First-principles data

Crystal & Case & Functional & Remark & Transition level below conduction band (0/-1) [eV] & Transition level below conduction band (-1/-2) [eV] & Transition level above valence band (0/-1) [eV] & Transition level above valence band (-1/-2) [eV] \\
\hline
O at an interstitial site in a-Ga$_{2}$O$_{3}$ & where at net charge 0 the defect is a peroxide dumbbell, its two O ends bound to Ga at 1.88/2.15 Å and 1.98/2.08 Å respectively & DFT-HSE06 & a learned potential made the glass; not checked against measurements, and a related check on crystals missed; a single hole may be bound too weakly; one site in one model & 1.45 & 2.07 & 1.99 & 1.36 \\